DFT results

inverse spinel MgIn2S4 (No. 74), gap: G0W0, wavelength: 450, thickness: 500
functional: G0W0@r2SCAN
computed band gap by G0W0 to which the spectrum is moved: 2.35 eV

ordered Mg0.5Hg1.5Hf (No. 123)
functional: DFT-r2SCAN
volume: 20 Å³/atom

AgTaCl8 (No. 13)
functional: r2SCAN+rVV10
largest atomic moment: 0.60 μB
magnetisation: 0.00 T
lead of parallel spins over the best other order: -13 meV per magnetic atom

CsTa(PO4)2 (No. 12)
functional: DFT-r2SCAN
net moment: 0.0 μB/atom